DFT results

We ran LAK on r2SCAN geometries on a Ga atom (bonded to 4 O at 1.82 to 1.85 Å) in reduced-density amorphous InGaZnO$_4$ (ρ = 5.53 g cm⁻³) (pristine, quenched model 8) (remark: such values missed their lab check; a learned potential made the glass) and found that its NQCC C_Q for Ga-71 is -7.4 MHz. We ran r²SCAN on a Ga atom (bonded to 5 O; 3.58 Å from the defect) at an O vacancy holding one H (charge -1; as H on metal; the missing O was bonded to 3 Ga; nearest metals Ga at 1.3 Å, Ga at 1.6 Å, Ga at 2.6 Å, Ga at 3.5 Å and Ga at 3.5 Å) in am-Ga$_2$O$_3$ (remark: such values missed their lab check; a learned potential made the glass; metals trap two of the electrons, and in HSE06 such forms are almost never as stable as charge +1) and found that its NQCC C_Q for Ga-71 is -11.2 MHz and its η$_Q$ is 0.64. When a Ga atom (neighbours O at 1.81, 1.83 and 1.85 Å; H at 1.64 Å; nearest metal Ga at 2.99 Å; 1.63 Å from the defect) at an O vacancy holding one H (charge +1; as H on metal; the missing O was bonded to 2 In and 1 Ga; nearest metals Ga at 1.6 Å, In at 2.1 Å, In at 2.9 Å, In at 3.1 Å and Ga at 3.2 Å) in In-Ga-Zn oxide (amorphous, 4:2:3 metal atomic ratio) is calculated with HSE06 on r2SCAN geometries (remark: such values missed their lab check; a learned potential made the glass), the NQCC C_Q for Ga-71 is 13.1 MHz and the η$_Q$ is 0.28.